Computed values

At the r2SCAN+SOC level, a Ti<sub>3</sub>AuAl<sub>2</sub>(010) slab (Cmmm) (t<sub>film</sub> = 5.9 Å) shows a surface energy of 1.9 J/m2.